Calculated properties

HfO₂ in the polar orthorhombic Pca2_1 structure with Al replacing 6.25% and Ti replacing 3.12% of the cations, charge-balanced by vacancies on 1.56% of the O sites (0 GPa, Hf₂₉Al₂TiO₆₃ quasirandom supercell, single configuration, single domain, 1-axis on the long axis, 3-axis on the polarization vector as defined from cubic fluorite) was studied in DFT-r2SCAN (remark: not checked against measurements), where its piezoelectric constant e33 equals -1.70 C/m², its piezoelectric constant e31 equals -2.85 C/m², its piezoelectric constant e32 equals -1.93 C/m², its piezoelectric constant e15 equals -0.51 C/m² and its piezoelectric constant e24 equals 0.84 C/m².